| crystal | case | functional | remark | change in the mean binding-energy difference O 1s less In 3d (relative to crystalline In2O3) [eV] | change in the mean binding-energy difference O 1s less Ga 2p (relative to crystalline β-Ga2O3) [eV] | change in the mean binding-energy difference O 1s less Zn 2p (relative to crystalline ZnO) [eV] |
|---|---|---|---|---|---|---|
| amorphous indium gallium zinc oxide with an atomic ratio of In:Ga:Zn = 3:1:1 | defect-free, melt-quenched sample 7 | r2SCAN ΔSCF | such values missed their lab check; a learned potential made the glass | 0.02 | -0.34 | -0.53 |